Computed values

CsTlSiCl5Br (space group Imm2) (on the lattice of CsTlGeCl5Br) was studied in DFT-r2SCAN (remark: without LO-TO splitting), where its highest zone-center phonon equals 402 cm-1.
Within DFT-HSE06, Hg$_{4}$Se$_{2}$STe (space group Pm, No. 6) is found to have a formation energy of -0.3 eV/atom.
Within DFT (LDA), GaBrI2 (space group Cm) is found to have an electron effective mass of 0.38 m_e.
HfSi$_{2}$C$_{3}$ (space group P3m1, No. 156) was studied in DFT-PBEsol (remark: doubtful), where its mean electronic relative permittivity equals 11.57 and its long-wavelength refractive index (mean over directions) equals 3.401.
Within DFT-HSE06, HgZnCdSe$_{3}$ (space group Cc, No. 9) is found to have a volume of 27 Å³/atom.
In experiments on Ga0.75Al0.25As (alloy, F-43m), the band gap is 1.81 eV (film, 300 K, direct, reflectivity). Within CAM-B3LYP, luzonite Ga$_{3}$AlAs$_{4}$ (space group P$\bar{4}$3m, No. 215) is found to have a calculated band gap of 3.9 eV.
Within PET-MAD-S 1.6 (machine-learned potential), In$_{6}$PSb$_{5}$ (space group P3m1, No. 156) is found to have a volume of 33 Å³/atom.
Within optB86b-vdW, CaAu2Si (space group R-3m) is found to have a formation energy of -0.5 eV/atom.